At the rev-vdW-DF2 level, I* on Si-terminated TaSi$_{2}$(10$\bar{1}$2) with Cl preadsorbed at a coverage of 9.2 nm⁻² (lateral cell area: 1.53 nm²) (remark: the surface itself rearranges; the layer has a lower arrangement that the search missed; may include a further rebuilding of the surface; the layer is metastable) shows a minimum adsorbate–surface I–Si distance of 2.55 angstrom.
At the rev-vdW-DF2 level, I adsorbed on the Si-terminated (112) surface of tetragonal WSi$_{2}$ with 4.8 preadsorbed Cl atoms per nm² (lateral cell area: 1.24 nm²) (remark: the surface itself rearranges; the layer rearranges into a higher form than its reference, and a lower one may exist) shows a minimum adsorbate–surface I–Si distance of 2.49 angstrom.